Calculated properties

When silver lanthanum tungstate (I-4) is calculated with HSE, the E_form is -2.29 eV/atom. We ran LDA on HfMgF6 (Fm-3m) (remark: doubtful: it includes the strain energy of another functional's geometry) and found that its E_form is -3.97 eV/atom.